Computed values

At the DD-RSH-CAM level, Mn on Ge's site in rutile GeO2 (space group P42/mnm) (remark: this method missed its lab check) shows a highest thermodynamically stable charge state of 1 e and a lowest value of q among the stable charge states of -1 e.